Within DFT-LDA, STe₂Zr (space group P2₁/m) is found to have a theoretical band gap of 0.00 eV.

Mo₅TaW₂ (space group I4/mmm) was studied in r²SCAN, where its mean atomic volume equals 15.9 Å³ per atom.

Within GGA-PBEsol, Ag₃NaSSe₃Zr (space group R3m) is found to have an electron band mass of 0.26 m_0.

BaGeLi₂O₄ (space group I-42m) was studied in r²SCAN+D3(BJ)-ATM (remark: doubtful: it includes the strain energy of another functional's geometry), where its E_f equals -2.41 eV/atom.

Within OFR2, La2PtGa (space group P21/m) is found to have an electronic density of states near the Fermi level (within about 0.2 eV) of 0.895 states/eV per atom.

U2Pt2In (space group P4/mbm) was studied in OFR2 (remark: not the ground state), where its electronic density of states near the Fermi level (within about 0.2 eV) equals 1.766 states/eV per atom, its spin polarization ratio near the Fermi energy equals 51.94 % and its largest single-site spin moment (m_max) equals 1.819 Bohr magnetons.

Within PET-OMat-S (machine-learned potential), In₃Ir₂Mg₃Pt (space group P-62m) is found to have an elastic stiffness coefficient c44 of 37.42 GPa, a Poisson's ratio from the Hill-averaged bulk and shear moduli of 0.340, an aggregate compressional wave velocity VP of 3.783 km/s, an aggregate shear-wave velocity VS of 1.865 km/s and a Debye temperature (elastic) of 236.5 K.

Within rVV10, a W substitutional on Nb (W_Nb) (site 3 of 3) in 4H-NbSe₂ (1 in every 12 substituted) is found to have an electronic density of states near the Fermi level (within about 0.4 eV) of 0.734 states/eV per atom.